Computed values

When Ca on Hf's site next to interstitial Li in monoclinic HfO2 in P21/c (charge 0, spin 1/2, about C1 symmetry, nucleus: Hf with 7 O at 2.05 to 2.20 Å, 3.52 Å from the atom with the most spin) is calculated with HSE06 hybrid DFT (remark: this charge is never the stable one; the isotropic part lacks core polarization), the A_iso(¹⁷⁷Hf) is -8.95 MHz and the axial part (A∥ − A_iso)/2 of the ¹⁷⁷Hf hyperfine tensor is 0.43 MHz.